{"compound": "FeCo2Cu", "space_group": "P4/mmm", "method": "PET-OMat-S (machine-learned potential)", "stiffness matrix element C44 [GPa]": 127.6, "Poisson's ratio (Voigt–Reuss–Hill average)": 0.308, "longitudinal sound velocity v_l (polycrystalline) [km s⁻¹]": 5.626, "aggregate shear-wave velocity V_S [km s⁻¹]": 2.965, "θ_D^el [K]": 439.9}
{"compound": "InAl3O6", "space_group": "R3", "method": "SevenNet-0+D3(BJ) (machine-learned potential)", "stiffness matrix element C44 [GPa]": 91.08, "Poisson's ratio (Voigt–Reuss–Hill average)": 0.284, "longitudinal sound velocity v_l (polycrystalline) [km s⁻¹]": 8.130, "aggregate shear-wave velocity V_S [km s⁻¹]": 4.463, "θ_D^el [K]": 699.0}
{"compound": "Li8RhO6", "space_group": "P63cm", "method": "MACE-MPA-0 (machine-learned potential)", "stiffness matrix element C44 [GPa]": 39.61, "Poisson's ratio (Voigt–Reuss–Hill average)": 0.308, "longitudinal sound velocity v_l (polycrystalline) [km s⁻¹]": 6.467, "aggregate shear-wave velocity V_S [km s⁻¹]": 3.404, "θ_D^el [K]": 530.2}
{"compound": "AuGaO2", "space_group": "R-3m", "method": "MACE-MPA-0 (machine-learned potential)", "stiffness matrix element C44 [GPa]": 31.69, "maximum zone-centre vibrational frequency of the computational cell [cm-1]": 549.3, "Poisson's ratio (Voigt–Reuss–Hill average)": 0.336, "longitudinal sound velocity v_l (polycrystalline) [km s⁻¹]": 4.471, "aggregate shear-wave velocity V_S [km s⁻¹]": 2.221, "θ_D^el [K]": 318.5}